Computed values

HSEsol run on Ba2CN2Br2 (space group C2/m), (010) surface, 11.5 Å thick finished: IP = 5.34 eV
PBEsol run on ordered Ge0.5Si0.5O2 (space group Cmmm), (010) surface, 9.2 Å thick finished: IP = 7.56 eV
HSE06 run on Pb4CaS5 (space group Immm), (100) surface, 8.3 Å thick finished: IP = 4.87 eV
PBEsol run on Sc2Se3 (space group P21/m), (010) surface, 9.5 Å thick finished: IP = 5.62 eV
HSE06 run on Al2GaAsSb2 (space group I-4m2), (100) surface, 8.5 Å thick finished: IP = 5.17 eV
r2SCAN+rVV10 run on Sr2SnS3 (space group C2/c), (001) surface, 4.0 Å film finished: IP = 3.88 eV
HSE06 run on orthorhombic FeLuO3, (100) surface, 5.5 Å thick finished: IP = 5.88 eV
PBEsol run on ordered Cs0.5Rb0.5BrF (space group I4mm), (110) surface, 11.8 Å thick finished: IP = 5.66 eV
HSE06+D3 run on AuPS2 (space group Pm), sheet, 1 layer (remark: doubtful) finished: IP = 5.35 eV
HISS run on ordered Mg0.25Zn0.75S (space group Cm), (010) surface, 7.7 Å thick finished: IP = 7.35 eV
optPBE-vdW run on SnMg3SrN4 (space group Cm), (010) surface, 6.9 Å thick finished: IP = 4.18 eV
HSEsol+SOC run on BaHOBr (space group Pnma), (010) surface, 6.5 Å thick finished: IP = 6.54 eV
HSE06+D3 run on ordered HfS0.25Se1.5Te0.25 (space group Cm), two-dimensional (2D) nanosheet, number of layers: 2 finished: IP = 5.65 eV
HSE06@PBE run on SrSO3 (space group P21/m), (010) surface, 10.5 Å film finished: IP = 6.71 eV
r²SCAN run on HgTl2Br4 (space group C2/m), (001) surface, 7.4 Å thick finished: IP = 6.00 eV
BLYP run on NaHF2 (space group Pnnm), (001) surface, 5.2 Å film finished: IP = 7.71 eV
PBEsol run on ordered Mg0.5Cd0.25Zn0.25Te (space group R3m), (11-20) surface, 4.5 Å thick finished: IP = 5.67 eV
MS-PBEl run on Ba2SbSnP (space group P21/m), (010) surface, 9.2 Å film finished: IP = 3.48 eV
HLE16 run on SrSiAs2, thin film exposing the (110) face, ~10 Å thick, indexed on the ordered crystal's axes, outermost As replaced by Sb finished: IP = 5.32 eV
WC run on Pb4MgSe5 (space group C2/m), (100) surface, 12.2 Å thick finished: IP = 4.37 eV
HSE06 run on GeS2 (space group Fdd2), (100) surface, 6.4 Å thick finished: IP = 6.18 eV
HISS run on NbSiC2 (space group Pmn21), (100) surface, 6.3 Å thick finished: IP = 4.67 eV
HSE06 run on NiGaF6 (space group R-3), (10-10) surface, 5.6 Å film (remark: doubtful: this k-mesh is coarse for a metal) finished: IP = 11.08 eV
HISS run on Mg2TaN3, (100) film, about 10 Å thick ({11-20} on the underlying hexagonal axes), with Cd for the outermost Mg finished: IP = 5.87 eV